Computed values

compound	symmetry	case	functional	remark	result
Ho(OH)2Cl	P21/m	-	r²SCAN+rVV10	-	Ho phonon band center 131 cm^-1; O phonon band center 440 cm^-1; H phonon band center 1642 cm^-1; Cl phonon band center 169 cm^-1
MoSe2	P-6m2	-	r²SCAN and r²SCAN+rVV10	signs depend on the cell's orientation	ionic contribution to the clamped EO tensor element r22 0.12 pm/V
Rb3IO5	Cmcm	electrons	HSE06 + SOC	-	thermopower at 600 K for a doping level of 1e+18 cm⁻³ -508 μV/K; thermopower at 600 K for a doping level of 1e+19 cm⁻³ -312 μV/K; thermopower at 600 K for a doping level of 1e+20 cm⁻³ -136 μV/K
LiHC₂O₂	P1̄, #2	-	r²SCAN	-	Li phonon band center 396 cm^-1; H phonon band center 1634 cm^-1; C phonon band center 903 cm^-1; O phonon band center 497 cm^-1